Calculated properties

1. TbS₂ (terbium disulfide) (P2₁/c), wavelength: 193: HSE06 with independent particles absorption coefficient α at λ = 193 nm from the HSE06 band structure 135.17 per μm, HSE06 high-frequency dielectric constant in the independent-particle approximation 7.84